Simulation summary

formula, case, theory, zero-point correction to the activation barrier (from the adsorbed state) [eV], zero-point correction to the transition-state energy (relative to the separated reactants) [eV], zero-point correction to the adsorption energy before reaction [eV], zero-point correction to the reaction energy (from the separated reactants to the separated products) [eV]
4H-SiC(0001) with H on all other sites, "reaction H(g) + Cl* → HCl(g) (abstraction by a radical) at a surface Si atom, a neighbouring Si bears H, 0.98 nm² cell", r²SCAN+rVV10, 0.04, 0.05, 0.01, 0.13